Computed values

GGA-PBEsol gives Ni6Au3ZnCu2 (C2/m, monoclinic) a mean distance from Zn to its 12 nearest neighbours of 2.602 Å and a mean distance from Cu to its 12 nearest neighbours of 2.596 Å. r²SCAN predicts that Ga2O3 (Pbcn, orthorhombic) ((010) biaxial strain, ε = +1%) (remark: without LO-TO splitting) has a highest zone-center phonon of 718 cm⁻¹. Experiment gives unstrained Ga2O3 (β, C2/m) a highest zone-centre phonon of 763 cm⁻¹ (298 K, Ag(10), highest Raman-active mode). r²SCAN+D3(BJ) gives Ga2Al2PAs3 (Cm, monoclinic) a static dielectric constant of 11.2. WC gives Sc2HfIn3 (P4/mmm) a density of states within about 0.2 eV of the Fermi level of 0.953 states/eV per atom. DD-r²SCANH gives ScSF (Pnma, orthorhombic) a calculated smallest direct gap of 3.755 eV. HSE12s gives Ti2Mo2S5Te3 (P3m1, trigonal) (+2.25% [1-100] uniaxial strain, lateral dimensions fixed) a density of states within about 0.4 eV of the Fermi level of 0.187 states/eV per atom. LDA gives Ge2SSeTe2 (P3m1, trigonal) a calculated band gap of 0.00 eV. PET-OMat-S (machine-learned potential) gives In4PAs2Sb (I-42m) (remark: without LO-TO splitting) a highest zone-center phonon of 289 cm⁻¹. r²SCAN gives VPd2Al (Fm-3m, cubic) (remark: not the ground state) a formation energy of -0.52 eV per atom. HSE predicts that MgV2Rh3 (P4/mmm, tetragonal) has a density of states within about 0.2 eV of the Fermi level of 0.456 states/eV per atom, a spin polarisation near the Fermi level of 15.06 % and a largest spin moment on one atom of 1.492 μB. LDA predicts that BaPt2Cu2 (I4/mmm, tetragonal) has a density of states within about 0.2 eV of the Fermi level of 0.422 states/eV per atom. LC-ωPBE predicts that LaIn4AgS8 (R3m) has a calculated band gap of 5.94 eV. r²SCAN+SOC gives Ti2Sn (P6_3/mmc, hexagonal) ((0001) biaxial strain, ε = -3%) a density of states within about 0.2 eV of the Fermi level of 0.468 states/eV per atom, an energy relative to the unstrained cell of 35.00 meV/atom and a mean in-plane stress, positive in tension of -10.98 GPa. evGW0@r²SCAN gives InAl3As4 (I-42m) a calculated band gap of 2.16 eV. GGA-PBEsol predicts that La4In4SeS (C2/m, monoclinic) has a volume of 27.4 Å³ per atom. HSE predicts that MgCdZn3Te5 (R3m, rhombohedral) has a calculated smallest direct gap of 2.026 eV. HSE predicts that PdCd2 (P-3m1, trigonal) has a density of states within about 0.2 eV of the Fermi level of 0.295 states/eV per atom, a mean Fermi velocity of 10.12 10⁵ m/s, a shear modulus (Hill average) of 16.03 GPa, a Young's modulus (Hill average) of 44.73 GPa, an elastic constant C11 of 85.71 GPa and an elastic constant C12 of 58.18 GPa. PET-OMat-S (machine-learned potential) gives Li2TaNbO6 (Amm2, orthorhombic) ((001) biaxial strain, ε = +1%) an energy relative to the unstrained cell of 1.266 meV/atom and a mean in-plane stress, positive in tension of 1.440 GPa. r²SCAN+SOC predicts that Ca2BiBr (R-3m) (+1% uniaxial strain along [0001]) has an energy relative to the unstrained cell of 0.293 meV/atom and a uniaxial stress, positive in tension of 0.287 GPa. GAM gives Sr2P (Pnnm) a volume of 39.4 Å³ per atom. HISS gives RuAu3 (P-6m2, hexagonal) a density of states within about 0.2 eV of the Fermi level of 0.311 states/eV per atom, a spin polarisation near the Fermi level of -27.27 % and a largest spin moment on one atom of 2.421 μB. r²SCAN+SOC gives CaAuZn2Ge (I4mm, tetragonal) a volume of 19.2 Å³ per atom. r²SCAN gives BaCaAg2As2 (P-3m1) (-2% biaxial strain in the (11-20) plane) a lattice constant a of 4.495 Å, a lattice constant c of 8.156 Å, a density of 6.221 g/cm³, a mean distance to the nearest neighbour of 2.810 Å, a shortest distance from Ag to its first shell of neighbours of 2.601 Å and a longest distance from Ag to its first shell of neighbours of 2.632 Å. GGA-PBEsol gives RuCuGaAl (F-43m, cubic) a lowest optical phonon at the zone centre (negative if imaginary) of 141.2 cm⁻¹.